Simulation summary

Within r2SCAN, V4NiZn [P4/mmm] is found to have a density of states within about 0.4 eV of the Fermi level of 0.866 states/eV per atom and a highest zone-centre vibration of the computed cell of 343.6 cm⁻¹.